NaNi2O4 (I41/amd) by r2SCAN -> E_f -1.2 eV/atom
BaMnF₄ (Cmc2₁) by r2SCAN+rVV10 -> E_f -3.6 eV/atom